{"formula": "α-B", "xc": "PBEsol", "computed smallest direct gap [eV]": 1.683, "observed": "B (amorphous): smallest direct gap 1.38 eV (film, from spectral dependence of imaginary permittivity, optical constants)"}